DFT results

Ga₃AlNAs₃ (space group Pmm2), neutral interstitial oxygen atom, 32-atom cell, from the pure elements by hybrid DFT (HSE06) (remark: doubtful: it includes the strain energy of another functional's geometry) -> ΔEf -1.92 eV
Hf-Fe-Ni compound Hf₆Fe₅Ni (space group Immm), neutral antisite hafnium on the iron sublattice (site 2 of 3), 24-atom cell, from the pure elements by SevenNet-0 (machine-learned potential) (remark: doubtful: it relaxed to a cell whose proportions differ from the given one's by over 8%) -> ΔEf 2.02 eV
Sc-Pd-Ga compound Sc₂Pd₂Ga (space group Immm), neutral interstitial gallium, 30-atom cell, from the pure elements by PET-OMAD-S (machine-learned potential) -> ΔEf -0.13 eV
Li₂CuRhO₄ (lithium copper rhodium oxide) (space group P2/m), neutral antisite lithium on the rhodium sublattice, 32-atom cell, from the pure elements by SevenNet-0 (machine-learned potential) -> ΔEf -1.04 eV
Mg2IrAl3 (space group R-3m), neutral H interstitial, 24-atom cell, from the pure elements by DFT (r2SCAN) -> ΔEf 0.45 eV
HfNb₂VN₄ (hafnium niobium vanadium nitride) (space group P3m1), neutral nitrogen vacancy (next to 3 Hf, 1 N and 3 V), 32-atom cell, from the pure elements by SCAN (remark: doubtful: it includes the strain energy of another functional's geometry) -> ΔEf 2.92 eV
NaAlP₂S₆ (space group Fdd2), neutral antisite aluminum on the sodium sublattice, 40-atom cell, from the pure elements by hybrid DFT (HSE06) (remark: doubtful: it includes the strain energy of another functional's geometry) -> ΔEf 3.21 eV
KMgAgSe2 (space group Cmme), neutral K-on-Ag antisite, 30-atom cell, from the pure elements by rSCAN (remark: doubtful: it includes the strain energy of another functional's geometry) -> ΔEf -1.15 eV
Ta-Ru-Al compound TaRu₅Al₄ (space group P4/mmm), neutral antisite aluminum on the tantalum sublattice, 40-atom cell, from the pure elements by hybrid DFT (HSE06) (remark: doubtful: it includes the strain energy of another functional's geometry) -> ΔEf -0.01 eV
HfPdSn (space group P63mc), neutral Sn-on-Hf antisite, 36-atom cell, from the pure elements by PET-OMat-S (machine-learned potential) -> ΔEf 1.84 eV
Pb3Cd3S5Se (space group P1), neutral S vacancy (site 4 of 5), 24-atom cell, from the pure elements by DFT (LDA) (remark: doubtful: it includes the strain energy of another functional's geometry) -> ΔEf 2.63 eV
In2SbBi (space group P-4m2), neutral Bi-on-Sb antisite, 32-atom cell, from the pure elements by r²SCAN+D4 -> ΔEf 0.32 eV
Ti10VSb5 (space group C2), neutral Ti vacancy (6-fold site), 32-atom cell, from the pure elements by MACE-MPA-0 (machine-learned potential) -> ΔEf 1.22 eV
BaPdGe2 (space group R-3m), neutral Pd vacancy, 52-atom cell, from the pure elements by BEEF-vdW (remark: doubtful: it includes the strain energy of another functional's geometry) -> ΔEf 1.49 eV
Al4ZrTiO10 (space group Amm2), neutral O vacancy (next to 2 Al and 2 Zr), 48-atom cell, from the pure elements by DFT (r2SCAN) -> ΔEf 6.38 eV
B1 potassium hydride, neutral hydrogen vacancy, 32-atom cell, H-rich by DFT (r2SCAN) -> ΔEf 1.12 eV
Sc₃IrO₆ (scandium iridium oxide) (space group R3̄), neutral iridium vacancy (site 2 of 2), 40-atom cell, from the pure elements by DFT-PBEsol -> ΔEf 0.81 eV
In₂AsSb (space group Pm), neutral indium vacancy (site 3 of 6), 24-atom cell, from the pure elements by PBEsol+D3(BJ) (remark: doubtful: it includes the strain energy of another functional's geometry) -> ΔEf 2.58 eV
Ga₂SeS, neutral gallium vacancy (next to 1 Ga, 2 S and 1 Se) in a sheet, 32-atom cell, from the pure elements by DFT-PBEsol -> ΔEf 2.72 eV
LiAgAl₂S₄ (lithium silver aluminum sulfide) (space group I4̄), neutral aluminum vacancy (site 2 of 2), 32-atom cell, from the pure elements by MACE-MPA-0+D3(BJ) (machine-learned potential) -> ΔEf 6.17 eV
lithium peroxide (space group P6̄m2), neutral oxygen vacancy, 48-atom cell, O-rich by DFT-PBEsol (remark: doubtful: the cell, or its vacuum, may be too small for this result) -> ΔEf 0.20 eV
Pd3TlH (space group Pm-3m), neutral H vacancy, 40-atom cell, from the pure elements by DFT (r2SCAN) -> ΔEf 0.45 eV
TeAsI (space group C2/m), neutral arsenic vacancy, 36-atom cell, from the pure elements by r²SCAN+D3(BJ)-ATM (remark: doubtful: it includes the strain energy of another functional's geometry) -> ΔEf 1.45 eV
V-W-Ir compound VWIr₂ (space group P4/mmm), neutral tungsten vacancy, 32-atom cell, from the pure elements by DFT (r2SCAN) -> ΔEf 2.69 eV
Cd₆S₂SeTe₃ (space group P3m1), neutral antisite tellurium on the sulfur sublattice (site 2 of 2), 36-atom cell, from the pure elements by hybrid DFT (HSE06) -> ΔEf 0.18 eV
KPO₂H₂ (space group C2/c), neutral hydrogen vacancy, 24-atom cell, from the pure elements by DFT-PBEsol -> ΔEf 1.46 eV
Cd4ZnSeTe4 (space group Cm), neutral Te vacancy (site 2 of 4), 30-atom cell, from the pure elements by DFT (LDA) (remark: doubtful: it includes the strain energy of another functional's geometry) -> ΔEf 3.05 eV
CdZn₃S₃Se (space group Pmm2), neutral zinc vacancy (site 3 of 3), 32-atom cell, from the pure elements by r²SCAN+D3(BJ)-ATM -> ΔEf 4.50 eV
SnPbS₂ (tin lead sulfide) (space group Pmmm), neutral sulfur vacancy (next to 6 Pb), 24-atom cell, from the pure elements by DFT-PBEsol -> ΔEf 2.04 eV
VW₃N₄ (vanadium tungsten nitride) (space group Pmm2), neutral interstitial carbon atom, 32-atom cell, from the pure elements by r²SCAN+SOC -> ΔEf 3.66 eV
Ba₂SrBr₆ (barium strontium bromide) (space group P31m), neutral interstitial strontium, 27-atom cell, from the pure elements by SevenNet-0 (machine-learned potential) -> ΔEf -0.11 eV
Pb₇Se₄Te₃ (space group Immm), neutral tellurium vacancy (site 1 of 2), 28-atom cell, from the pure elements by hybrid DFT (HSE06) (remark: doubtful: it includes the strain energy of another functional's geometry) -> ΔEf 2.24 eV